According to r2SCAN+rVV10, the reaction Sr-O + H2O → Sr-OH + H-O of one molecule with one Sr-O bond in amorphous SrTiO3 (at one 2.59 Å bond picked as typical, with the attacked Sr bonded to 7 O, and the leaving O to 1 Ti and 3 Sr at angles of 89°, 97° and 110° to the bond, in the product) (remark: a learned potential made the glass; other bonds change too; the attacked bond doesn't fully break) has a distance of the departing oxygen atom from the attacked strontium atom of 2.91 Å, a d(Sr–O) between the attacked atom and the O from the molecule of 2.80 Å, a d(O_molecule–H_transferred) of 1.58 Å and an internuclear distance r from the migrating H to the leaving-group O of 1.02 Å.